{"formula": "Mg at the Σ27 (115)[1-10] symmetric tilt grain boundary in fcc Cu", "case": "substituting for Cu 2.0 Å from the boundary plane, one solute atom per 1.00 nm²", "xc": "r²SCAN", "remark": "this method missed its lab check", "solute segregation energy, referenced to a substitutional site in bulk Cu (negative values favour segregation) [eV]": -0.13}